Simulation summary

harmonic transition-state theory on optB88-vdW//rev-vdW-DF2 gives the reaction Ni(iPr-dad)* → Ni* + iPr-dad* on Ni/Si-terminated NiSi(010) (axes b < a < c) (iPr-dad: 1,4-diisopropyl-1,4-diazabutadiene) (remark: the same calculation in rev-vdW-DF2 missed its lab check on barriers) a common logarithm of the rate constant of the back reaction in s⁻¹ per site, at 300 °C and unit coverages of 7.9.

harmonic transition-state theory on r²SCAN+rVV10//rev-vdW-DF2 gives the surface reaction AlI3(ads) + NiCl2(ads) → AlClI3(ads) + NiCl(ads) on Al-terminated Ni2Al3(10-11) (remark: the same calculation in rev-vdW-DF2 missed its lab check on barriers; an adsorbate has partly split; further bonds break past the saddle) a common logarithm of the rate constant of the back reaction in s⁻¹ per site, at 300 °C and unit coverages of 5.2.

HSE06 hybrid DFT gives As on Se's site in free-standing monolayer GaSe (remark: a charge is only barely stable; such values missed their lab check) an E(0/+1) - E_VBM of 0.03 eV, an E_CBM - E(0/+1) of 2.82 eV and an absolute (+1/0) transition level (vacuum level = 0) of -6.28 eV.

ωB97M-V//ωB97X-D3(BJ) gives the gas-phase dissociation Cu(OH)(dmap)⁺ → Cu(OH) + dmap⁺ (rearranged) (dmap: 1-dimethylamino-2-propoxo) (remark: not checked against measurements; a ground state's spin is unsure; the ion is at best metastable) a dissociation energy (T = 0 K) of -0.71 eV.